DFT results

amorphous In-Ga oxide (In:Ga = 3:1), O atom (bonded to 2 In and 1 Ga at 1.79 to 2.12 Å), defect-free, quenched sample 2
functional: r2SCAN
remark: such values missed their lab check; a learned potential made the glass
¹⁷O QCC (C_Q): 4.57 MHz
η (EFG): 0.54

dmbd adsorbed on Al-terminated RuAl(100), dmbd: 2,3-dimethylbutadiene
functional: detailed balance with unit sticking on r²SCAN+rVV10//rev-vdW-DF2
remark: the same calculation in rev-vdW-DF2 missed its lab check on binding energies
log10 of the thermal desorption rate constant k_des in s⁻¹ at 200 °C: -2.3
log10 of the thermal desorption rate constant k_des in s⁻¹ at 300 °C: 1.3
log10 of the thermal desorption rate constant k_des in s⁻¹ at 400 °C: 3.7

first transition state in the aqueous cleavage of the Sn-O bond of Sn(OH)3-OIn(OH)2(H2O) (a cluster model of an oxide of In, Ga, Zn or Sn, such as IGZO or ITO) by H2O2 (keeping its O-O bond), 3 further explicit waters, etchant at 1 mol/L, a path on which the metal first binds the new group; at this point: Sn-O forms
functional: B3LYP-D4/C-PCM
interatomic distance r(Sn-O) for the bond to the departing group: 2.102 angstrom
magnitude of the imaginary frequency ν‡: 77 cm⁻¹
length of the forming Sn–O bond: 3.322 angstrom
forming bond–leaving group bond angle: 84 deg

paired Al_Hf and V_O at the 180° DW on (100) in o-HfO2 (Pca2_1), with the tetragonal pattern reversed and the polar layers in register, charge +1, defect at (0, 0, 0) and (-0.25, -0.25, 0.25) of the non-polar parent's cell, 3-fold O site, one defect per 51 Å² of wall, wall moving with oxygen crossing the cation plane
functional: r²SCAN+rVV10
remark: not checked against measurements; the wall slides freely from some places; a well on the path isn't counted; uncorrected for its images' field, which can attract the wall
overall migration barrier of the domain wall past the defect in the easier direction: 0.946 eV
overall activation energy for the domain wall to cross the defect, harder direction: 1.105 eV